Simulation summary

Within r²SCAN, diffusion of the W self-interstitial along the (112)[1-10] symmetric tilt grain boundary in C11b WSi2 (remark: not checked against measurements) is found to have an energy change on moving the defect from bulk WSi2 to the boundary (negative if energetically favourable) of -6.49 eV.